We ran PBEsol on Be$_{2}$Cd$_{2}$Te$_{5}$Zn (space group R3m) and found that its mean electron mass is 0.12 m_e. We ran PBEsol on Al$_{2}$AsGa$_{2}$Sb$_{3}$ (space group R3m) (-1.5% uniaxial strain along [0001]) and found that its mean electron mass is 0.12 m_e. We ran PBEsol on TiGeSi2N4O2 (space group P1) (+2% uniaxial strain along [010], other dimensions held) (remark: doubtful) and found that its mean electron mass is 1.43 m_e. We ran PBE on a two-dimensional crystal of Ge$_{2}$S$_{5}$SbSc and found that its mean electron mass is 2.48 m_e. We ran r2SCAN on GeTiO3 (space group Amm2) (remark: doubtful) and found that its mean electron mass is 1.21 m_e. We ran PBE on CsF$_{4}$LiZn (space group P4/mmm) (at 4 GPa) and found that its mean electron mass is 0.54 m_e. We ran optB88-vdW on BaO$_{6}$SrTi$_{2}$ (space group P4mm) (-1.5% biaxial strain in the (001) plane) and found that its mean electron mass is 0.61 m_e. When Rb2MoO4 (space group C2/m) (+2.25% uniaxial strain along [100]) is calculated with PBEsol (remark: doubtful), the mean electron mass is 1.87 m_e. When Be3ZnO4 (space group Amm2) (+1.5% uniaxial strain along [010]) is calculated with r2SCAN, the mean electron mass is 0.47 m_e. We ran PBEsol on Ca$_{2}$O$_{6}$SbSc (space group I4/m) and found that its mean electron mass is 0.61 m_e. When wurtzite CdSe is calculated with PBE, the mean electron mass is 0.05 m_e. As measured, CdSe (P63mc) has an electron mass of 0.13 m_e (mean value). We ran LDA on Al$_{2}$Ga$_{4}$InN$_{8}$Y (space group Pm) (+2.4% uniaxial strain along [100]) and found that its mean electron mass is 0.19 m_e. When GeSi$_{2}$ (space group Cm) (+1.5% uniaxial strain along [001], other dimensions held) is calculated with PBE (remark: doubtful), the mean electron mass is 0.30 m_e. We ran PBE on BiFe$_{2}$LaO$_{6}$ (space group R3) (-1.5% biaxial strain in the (11-20) plane) (remark: doubtful) and found that its mean electron mass is 2.40 m_e. When O$_{6}$Pb$_{2}$ScTa (space group P4/mmm) (at 4 GPa) is calculated with PBE (remark: doubtful), the mean electron mass is 0.45 m_e. We ran r2SCAN on HfO$_{8}$Ti$_{2}$Zr (space group Cm) (+2.25% shear strain between [010] and [100]) (remark: doubtful) and found that its mean electron mass is 2.37 m_e. When Li$_{2}$NbO$_{6}$Ta (space group R3) (-1.6% biaxial strain in the (0001) plane) is calculated with PBEsol (remark: doubtful), the mean electron mass is 1.39 m_e. We ran GLLB-SC on GeO$_{8}$Si$_{2}$Zr (space group C2) (-4.5% biaxial strain in the (100) plane, other dimensions held) and found that its mean electron mass is 0.72 m_e. We ran PBEsol on Al3GaO6 (space group R-3) and found that its mean electron mass is 0.38 m_e. When GeO$_{3}$Sn (space group C2/m) (+0.75% biaxial strain in the (001) plane) is calculated with rev-vdW-DF2, the mean electron mass is 0.43 m_e. We ran LDA on Ag$_{2}$CaGeO$_{4}$ (space group I$\bar{4}$2m) (+2.4% uniaxial strain along [100]) and found that its mean electron mass is 0.22 m_e. We ran PBE+D3(BJ) on Ga$_{3}$NSe$_{3}$ (space group P$\bar{6}$2m) and found that its mean electron mass is 0.25 m_e. We ran r²SCAN+D3(BJ) on WMoS2Se2 (space group Pm) (-1.5% biaxial strain in the (001) plane) (remark: doubtful) and found that its mean electron mass is 0.53 m_e. When AlGaN$_{2}$ (space group P3m1) (-2% uniaxial strain along [1-100]) is calculated with PBE, the mean electron mass is 0.24 m_e.